Simulation summary

N₃Pt₂Ti₄ (space group P3̄m1); r²SCAN; bulk elastic modulus: 246 GPa
Ba₁₆I₄₈SrV₇ (space group P1̄); r²SCAN+U+rVV10; bulk elastic modulus: 21 GPa
Bi₆GdGe₅SbTe₁₄ (space group Cm); r²SCAN+rVV10; bulk elastic modulus: 30 GPa
Lu₂S₃ (lutetium sulfide) (space group Pnma); r²SCAN+rVV10; bulk elastic modulus: 91 GPa
ScI₂ (scandium diiodide) (space group P3̄m1); r²SCAN+D4; bulk elastic modulus: 16 GPa
Ba₄CuO₁₂Ti₃ (space group C2/m); r²SCAN+U; bulk elastic modulus: 137 GPa
OsSi2 (space group C2/m); r²SCAN; bulk elastic modulus: 219 GPa
Au₃K₂Te₃ (space group P6₃/mcm); r²SCAN; bulk elastic modulus: 27 GPa
Al₂Rh₃Ti (space group P4/nmm); r²SCAN; bulk elastic modulus: 214 GPa
Mn2Co8Pt10B (space group R-3m); r²SCAN; bulk elastic modulus: 210 GPa
Mg4TiGe3O12 (space group R-3); r²SCAN; bulk elastic modulus: 186 GPa
CrB-type yttrium monosilicide; GGA-PBEsol; bulk elastic modulus: 96 GPa
As₂Cu₃Sc (space group P3̄m1); r²SCAN; bulk elastic modulus: 112 GPa
Mo₂O₆W (space group I4/m); r²SCAN+U; bulk elastic modulus: 101 GPa
Be₆Hg₃₂LiMoSe₄₀ (space group P4̄); r²SCAN+rVV10; bulk elastic modulus: 53 GPa
ScPtAl (space group Pnma); r²SCAN; bulk elastic modulus: 136 GPa